{"compound": "SrZrAs2O8", "space_group": "C2/m", "method": "MACE-MPA-0 (machine-learned potential)", "shear modulus (Hill average) [GPa]": 32.56, "Young's modulus (Hill average) [GPa]": 81.22, "highest zone-centre vibration of the computed cell [cm⁻¹]": 890.7, "Poisson's ratio (Hill average)": 0.247, "longitudinal speed of sound in a polycrystal [km/s]": 4.936, "transverse speed of sound in a polycrystal [km/s]": 2.860}
{"compound": "LiCu₂VSe₃S", "space_group": "#8", "method": "LDA", "shear modulus (Hill average) [GPa]": 11.90, "Young's modulus (Hill average) [GPa]": 31.40, "highest zone-centre vibration of the computed cell [cm⁻¹]": 469.7, "energy of mixing from LiCu2VSe4 and LiCu2VS4 in the P-42m structure [meV/atom]": -2.818, "Poisson's ratio (Hill average)": 0.320, "longitudinal speed of sound in a polycrystal [km/s]": 3.173}
{"compound": "lithium phosphate (Li₃PO₄)", "space_group": "#121", "method": "PBEsol", "shear modulus (Hill average) [GPa]": 44.11, "Young's modulus (Hill average) [GPa]": 110.8, "elastic constant C11 [GPa]": 120.0, "elastic constant C12 [GPa]": 45.55, "elastic constant C13 [GPa]": 60.57}
{"compound": "In₄Au₄BiSb₃", "space_group": "#215", "method": "MACE-MPA-0 (machine-learned potential)", "shear modulus (Hill average) [GPa]": 4.13, "Young's modulus (Hill average) [GPa]": 12.11, "elastic constant C11 [GPa]": 82.61, "elastic constant C12 [GPa]": 44.95, "elastic constant C44 [GPa]": 0.33, "Poisson's ratio (Hill average)": 0.465}
{"compound": "Ca₂LaTaO₆", "space_group": "#14", "method": "MACE-MPA-0+D3(BJ) (machine-learned potential)", "shear modulus (Hill average) [GPa]": 58.62, "Young's modulus (Hill average) [GPa]": 153.2, "Poisson's ratio (Hill average)": 0.307, "longitudinal speed of sound in a polycrystal [km/s]": 5.981, "transverse speed of sound in a polycrystal [km/s]": 3.158, "elastic Debye temperature [K]": 436.0}
{"compound": "Mg3HgO4", "space_group": "P-6m2", "method": "SevenNet-l3i5 (machine-learned potential)", "shear modulus (Hill average) [GPa]": 21.94, "Young's modulus (Hill average) [GPa]": 61.94, "elastic constant C11 [GPa]": 155.7, "elastic constant C12 [GPa]": 142.4, "elastic constant C13 [GPa]": 88.88, "elastic constant C33 [GPa]": 128.2}
{"compound": "In₅P₄As", "space_group": "#44", "method": "GFN1-xTB (tight binding)", "shear modulus (Hill average) [GPa]": 22.87, "Young's modulus (Hill average) [GPa]": 61.36, "Poisson's ratio (Hill average)": 0.342, "Vickers hardness (empirical estimate) [GPa]": 3.454, "longitudinal speed of sound in a polycrystal [km/s]": 4.459, "transverse speed of sound in a polycrystal [km/s]": 2.188}
{"compound": "Pb4CdTe5", "space_group": "I4/m", "method": "GFN1-xTB (tight binding)", "shear modulus (Hill average) [GPa]": 32.10, "Young's modulus (Hill average) [GPa]": 84.24, "elastic constant C11 [GPa]": 158.5, "elastic constant C12 [GPa]": 28.61, "elastic constant C13 [GPa]": 15.79, "elastic constant C33 [GPa]": 243.1}
{"compound": "Rb₂ThPbS₄", "space_group": "#10", "method": "MACE-MPA-0+D3(BJ) (machine-learned potential)", "shear modulus (Hill average) [GPa]": 19.20, "Young's modulus (Hill average) [GPa]": 48.70, "Poisson's ratio (Hill average)": 0.268, "longitudinal speed of sound in a polycrystal [km/s]": 3.428, "transverse speed of sound in a polycrystal [km/s]": 1.930, "elastic Debye temperature [K]": 206.4}
{"compound": "magnesium metasilicate (MgSiO₃)", "space_group": "#155", "expt.": "MgSiO3 (enstatite, orthorhombic pyroxene): shear modulus 75.7 GPa (298 K, isotropic average); MgSiO3 (phase not stated): Young's modulus 90 GPa (ceramic)", "method": "rigid-ion Morse (force field)", "shear modulus (Hill average) [GPa]": 75.21, "Young's modulus (Hill average) [GPa]": 202.0, "elastic constant C11 [GPa]": 339.9, "elastic constant C12 [GPa]": 177.6, "elastic constant C13 [GPa]": 110.5, "elastic constant C33 [GPa]": 457.0}
{"compound": "Y₄HfRu", "space_group": "#123", "method": "PET-MAD-S 1.6 (machine-learned potential)", "shear modulus (Hill average) [GPa]": 26.61, "Young's modulus (Hill average) [GPa]": 68.21, "elastic constant C11 [GPa]": 124.9, "elastic constant C12 [GPa]": 10.20, "elastic constant C13 [GPa]": 32.09, "elastic constant C33 [GPa]": 74.87}
{"compound": "BaMgCu₂Al₂", "space_group": "#164", "method": "PET-MAD-S 1.6 (machine-learned potential)", "shear modulus (Hill average) [GPa]": 31.84, "Young's modulus (Hill average) [GPa]": 80.11, "elastic constant C11 [GPa]": 117.8, "elastic constant C12 [GPa]": 37.61, "elastic constant C13 [GPa]": 21.80, "elastic constant C33 [GPa]": 102.3}
{"compound": "VMoN₂", "space_group": "#38", "method": "PET-OMat-S (machine-learned potential)", "shear modulus (Hill average) [GPa]": 201.9, "Young's modulus (Hill average) [GPa]": 508.3, "Poisson's ratio (Hill average)": 0.259, "longitudinal speed of sound in a polycrystal [km/s]": 8.963, "transverse speed of sound in a polycrystal [km/s]": 5.115, "elastic Debye temperature [K]": 801.7}
{"compound": "BaPdSb", "space_group": "P-6m2", "method": "PET-OMat-S (machine-learned potential)", "shear modulus (Hill average) [GPa]": 17.35, "Young's modulus (Hill average) [GPa]": 46.58, "elastic constant C11 [GPa]": 88.17, "elastic constant C12 [GPa]": 59.98, "elastic constant C13 [GPa]": 29.06, "elastic constant C33 [GPa]": 56.70}
{"compound": "sodium hexafluorotantalate (NaTaF₆)", "space_group": "#225", "method": "PET-MAD-S 1.6 (machine-learned potential)", "shear modulus (Hill average) [GPa]": 8.35, "Young's modulus (Hill average) [GPa]": 22.63, "elastic constant C11 [GPa]": 69.58, "elastic constant C12 [GPa]": 4.13, "elastic constant C44 [GPa]": 1.63, "Poisson's ratio (Hill average)": 0.355}
{"compound": "Au3AgZn4", "space_group": "R-3m", "method": "PET-OMat-S (machine-learned potential)", "shear modulus (Hill average) [GPa]": 18.15, "Young's modulus (Hill average) [GPa]": 51.41, "elastic constant C11 [GPa]": 149.6, "elastic constant C12 [GPa]": 88.11, "elastic constant C13 [GPa]": 70.85, "elastic constant C33 [GPa]": 162.3}